BiSb (Pmma) was studied in r2SCAN+rVV10, where its Re ε_r at 633 nm wavelength equals -13 and its Im(ε) at 633 nm equals 44.

Within r²SCAN, Pt2Sc3 (R-3, rhombohedral) is found to have a Re ε_r at 633 nm wavelength of -4.9 and an Im(ε) at 633 nm of 17.

Within r²SCAN, Zn4NiY (P-6m2, hexagonal) is found to have a Re ε_r at 633 nm wavelength of -2.7 and an Im(ε) at 633 nm of 14.

Sc4PtCu3 (R-3m) was studied in r²SCAN, where its Re ε_r at 633 nm wavelength equals -4.4 and its Im(ε) at 633 nm equals 7.1.

ScPd2Pt5 (I4/mmm) was studied in r²SCAN, where its Re ε_r at 633 nm wavelength equals -13 and its Im(ε) at 633 nm equals 31.

Within r²SCAN, NiGa2 (I4/mmm) is found to have a Re ε_r at 633 nm wavelength of 0.73 and an Im(ε) at 633 nm of 17.

Within r²SCAN, Au4Cu5Ta (P4/mmm, tetragonal) is found to have a Re ε_r at 633 nm wavelength of -6.7 and an Im(ε) at 633 nm of 17.

Within r²SCAN, RuSnSe (P21/c, monoclinic) is found to have a Re ε_r at 633 nm wavelength of 11 and an Im(ε) at 633 nm of 13.

Au3Rh2Ti3 (P-62m, hexagonal) was studied in r²SCAN, where its Re ε_r at 633 nm wavelength equals 3.0 and its Im(ε) at 633 nm equals 21.

Y8RhGa2 (C2/m) was studied in r²SCAN, where its Re ε_r at 633 nm wavelength equals -1.6 and its Im(ε) at 633 nm equals 18.

Within r2SCAN+rVV10, TaSnS4 (C2/m, monoclinic) is found to have a Re ε_r at 633 nm wavelength of 4.5 and an Im(ε) at 633 nm of 6.8.

Within r²SCAN, Nb2B (I4/mcm, tetragonal) is found to have a Re ε_r at 633 nm wavelength of 4.6 and an Im(ε) at 633 nm of 28.